crystal & space group & case & functional & remark & energy of formation [eV] \\
\hline
tetragonal NiRh2MgN & P4/mmm & V_Mg[0] center, supercell size: 30 atoms, reference: pure elements & PET-OMat-S (machine-learned potential) & - & 2.44 \\
tetragonal CuHfGeSi & P4/nmm & Hf_i[0] center, supercell size: 32 atoms, reference: pure elements & BEEF-vdW & doubtful: it includes the strain energy of another functional's geometry & 3.84 \\
tetragonal NiRu2B2 & P4/mbm & H_i[0] center, supercell size: 40 atoms, reference: pure elements & r²SCAN+SOC & - & 0.59 \\
La4SbSe2S & Imma & neutral Sb vacancy, 32-atom cell, from the pure elements & WC & doubtful: it includes the strain energy of another functional's geometry & 3.48 \\